DFT results

trigonal ordered HfS1.75Se0.25 [P3m1], biaxial ε∥ = -0.75%, (0001) plane by DFT (LDA) → mean electron effective mass 0.45 m_e
Mg3H4O5 [P-3m1], +1.6% uniaxial strain along [1-100] by PBEsol+D3 → mean electron effective mass 0.41 m_e
corundum-type In2O3 [R-3c], strained +3% in shear between [1-100] and [0001] by DFT-r2SCAN → mean electron effective mass 0.19 m_e; vs experiment: unstrained In2O3 (Ia-3): electron mass 0.3 m_e (crystalline)
tetragonal Hf3SnO8 (hafnium tin oxide) [P-4m2], at a pressure of 6 GPa by DFT-PBE → mean electron effective mass 0.45 m_e
Sn2HfTiO6 [P4/mmm] by DFT-PBEsol (remark: doubtful) → mean electron effective mass 0.73 m_e
rhombohedral YLuO3 (yttrium lutetium oxide) [R3c], -0.75% uniaxial deformation along [11-20] by DFT-PBEsol → mean electron effective mass 0.44 m_e
In2AlN3 [P-3m1], +2.4% uniaxial strain along [11-20] by DFT-PBE → mean electron effective mass 0.13 m_e
orthorhombic MgZrTiO5 (magnesium zirconium titanium oxide) [Amm2], strained +4.5% in shear between [100] and [010] by DFT-PBEsol (remark: doubtful) → mean electron effective mass 2.90 m_e
cubic TiO2 (titanium oxide) [Fm-3m], lattice parameters set to HfO2 values by DFT-PBEsol → mean electron effective mass 0.86 m_e; vs experiment: unstrained TiO2 (anatase, I41/amd): electron mass 1 m_e (approximate)
SrPbSn2O6 [I-42m] by SCAN → mean electron effective mass 0.41 m_e
orthorhombic GaSc2Al3N6 (gallium scandium aluminum nitride) [Amm2] by mBJ (remark: doubtful: the result may have an error that comes from the set-up or the analysis) → mean electron effective mass 0.58 m_e
AlIn3O6 [Cm], on the lattice of AlGa3O6 by DFT-PBEsol → mean electron effective mass 0.21 m_e
Y2PF3 [Cmmm], at 4 GPa by GLLB-SC → mean electron effective mass 1.01 m_e
monoclinic ordered PbS0.75Se0.25 [P2/c] by DFT-PBE (remark: doubtful) → mean electron effective mass 0.15 m_e
SrPbTiSnO6 [R3m], +0.75% uniaxial strain along [0001] by DFT-PBE (remark: doubtful) → mean electron effective mass 0.88 m_e
CuCl (copper chloride), two-dimensional crystal by rSCAN → mean electron effective mass 0.50 m_e
trigonal ordered Hf0.4Zr0.6S1.4Se0.6 [P3m1] by rev-vdW-DF2 → mean electron effective mass 0.62 m_e
K2Ca2AsBi [P4mm] by LAK → mean electron effective mass 0.21 m_e
triclinic ordered Cs0.5Rb0.5LuSe2 [P-1], P-1 ordering by DFT-PBE (remark: doubtful) → mean electron effective mass 0.48 m_e
chalcopyrite ZnSiAs2, biaxial ε∥ = -3%, (100) plane by DFT-PBEsol → mean electron effective mass 0.34 m_e
CuPt-ordered GaP0.5As0.5 by GLLB-SC → mean electron effective mass 0.08 m_e
tetragonal Pb3ZrTi2O9 (lead zirconium titanium oxide) [P4mm], biaxial ε∥ = -3%, (001) plane by DFT-PBEsol → mean electron effective mass 0.85 m_e
hexagonal BAlN2 [P-6m2] by rSCAN → mean electron effective mass 0.50 m_e
GeSi5N8 [I-4] by DFT-PBE → mean electron effective mass 0.74 m_e